WTeMo₂O₁₂ (Cm), (001)-plane biaxial strain: -1.5%, cell clamped out of plane / optB88-vdW / E_strained − E_unstrained 7.758 meV/atom / mean biaxial stress (tension positive) -6.044 GPa